W substituting for Nb in NbIr3 (space group Pm-3m) (1 in 8) was studied in r²SCAN, where its substitution energy equals 1.42 eV.
A 2D sheet of MoTe2 (space group No. 187) (layer count 3) was studied in TASK, where its mean electron effective mass equals 0.55 m_e.
A neutral Zn_Cd center in CdZn5S6 (space group No. 8) (48-atom supercell) was studied in N12-SX, where its calculated widest gap near the Fermi level equals 3.260 eV and its calculated gap between filled and empty levels equals 3.260 eV.
A (10-10) slab of Mg3N2 (space group No. 194) (film thickness 12.0 Å) was studied in HSE12, where its electron affinity equals 2.53 eV.